Within HISS, Sr6SiGeO2 (space group Imm2) (at 2 GPa) is found to have a calculated minimum direct band gap of 0.660 eV.

Within vdW-DF-cx, ordered CdS0.75Se0.25 (space group No. 156) is found to have a calculated minimum direct band gap of 0.847 eV.

Within RS-DDH+SOC, YLuCu2Te4 (space group P2/m) is found to have a calculated minimum direct band gap of 0.895 eV.

Within EV93, InSb2O4Br (space group No. 123) is found to have a calculated minimum direct band gap of 2.057 eV.